Computed values

compound  symmetry  case  method  remark  vertical PL energy, conduction band electron captured by the defect at q = +1 [eV]
monoclinic HfO2  P21/c  La on Hf's site next to interstitial H, net spin 1 μB at charge +1 and 0 μB at charge 0, in a metastable form at charge 0  r2SCAN  one charge would lose its carrier to a band; such energies were too low in their lab check  3.43